Simulation summary

crystal; space group; case; functional; result
CsPb2VBr8; P-1, #2; -; r²SCAN+U+rVV10 shifted to the HSE06 gap; "refractive index at 589 nm nearly normal to the ac plane 2.09; n(589 nm) at 11° from c 2.13; refractive index at 589 nm nearly parallel to a* 2.20"
Na2Ni5O10; P-1, #2; -; r²SCAN+U shifted to the HSE06 gap; "refractive index at 589 nm for light polarized at 29° to b 2.36; refractive index at 589 nm for light polarized at 20° to a 4.17; n(589 nm) at 58° from c 3.71"
SbSe2; C2/m, #12; -; r²SCAN+rVV10; "C11 85.0 GPa; C12 29.8 GPa; C13 19.7 GPa; C22 74.0 GPa; C23 13.0 GPa; C33 26.4 GPa"
MgCdSe2; Cm, #8; -; r²SCAN+rVV10; calculated direct band gap 2.02 eV
CuZn2SnSe4; I-42m, #121; tin-119 Mössbauer spectra; r²SCAN+rVV10; "Sn IS vs. CaSnO3 or SnO2 3.05 mm/s; tin quadrupole splitting Δ 0.21 mm/s; electric field gradient V_zz at Sn -2.48 ×10²¹ V/m²; Sn-site field-gradient asymmetry parameter 0.00"
Na3Cr3TiSe8; R-3m, #166; -; HSE06; calculated direct band gap 1.20 eV
LiAc2HS3; Immm; -; r2SCAN; ΔH_f -1.98 eV atom⁻¹
GdCu2In; Fm-3m, #225; -; r2SCAN; "real dielectric function ε_1(633 nm) -7.8; imaginary part of the dielectric function at 633 nm 23"